DFT results

cubic O3SnSr
functional: DFT (PBEsol)
lattice constant a: 4.055 Å
density: 6.333 g/cm³
mean distance to the nearest neighbour: 2.196 Å
shortest distance from Sr to its first shell of neighbours: 2.867 Å
longest distance from Sr to its first shell of neighbours: 2.867 Å
lab value: O3SnSr (perovskite, Pnma): density = 6.434 g/cm³ (from unit-cell volume)

N3Sc2Y (I4/mmm), (001) in-plane biaxial strain of +1.6%
functional: r2SCAN meta-GGA
lattice constant a: 3.353 Å
lattice constant c: 13.80 Å
density: 4.727 g/cm³
mean distance to the nearest neighbour: 2.228 Å
shortest distance from Y to its first shell of neighbours: 2.371 Å
longest distance from Y to its first shell of neighbours: 2.380 Å

Se7TeW4 (P3m1), (0001) in-plane biaxial strain of +1%
functional: PBE+D3(BJ)
lattice constant a: 3.340 Å
lattice constant c: 25.72 Å
density: 9.461 g/cm³
mean distance to the nearest neighbour: 2.559 Å
shortest distance from W to its first shell of neighbours: 2.539 Å
longest distance from W to its first shell of neighbours: 2.711 Å

GeN8Si3Sn2 (Pm), (001) in-plane biaxial strain of +2.25%
functional: DFT (PBEsol)
lattice constant a: 8.096 Å
lattice constant b: 3.165 Å
lattice constant c: 7.949 Å
density: 4.687 g/cm³
mean distance to the nearest neighbour: 1.808 Å
shortest distance from Ge to its first shell of neighbours: 1.811 Å

AlBN2 (P-6m2)
functional: rVV10
lattice constant a: 2.879 Å
density: 2.165 g/cm³
mean distance to the nearest neighbour: 1.662 Å

BiKO2 (R-3m), 2.5 GPa
functional: r2SCAN meta-GGA
lattice constant a: 3.562 Å
lattice constant c: 18.45 Å
density: 6.883 g/cm³
mean distance to the nearest neighbour: 2.497 Å
shortest distance from K to its first shell of neighbours: 2.735 Å
longest distance from K to its first shell of neighbours: 2.735 Å

Ag7In3 (P3m1)
functional: DFT (PBE)
remark: doubtful: the k-mesh, or the interpolation on it, may be too coarse
lattice constant a: 3.053 Å
lattice constant c: 25.14 Å
density: 8.995 g/cm³
mean distance to the nearest neighbour: 2.963 Å
shortest distance from In to its first shell of neighbours: 3.049 Å
longest distance from In to its first shell of neighbours: 3.755 Å

Al2Ga4P3Sb3 (P-4m2), uniaxially strained by -1.2% along [110]
functional: DFT (PBE)
lattice constant a: 4.125 Å
lattice constant c: 17.67 Å
density: 4.370 g/cm³
mean distance to the nearest neighbour: 2.490 Å
shortest distance from Al to its first shell of neighbours: 2.435 Å
longest distance from Al to its first shell of neighbours: 2.635 Å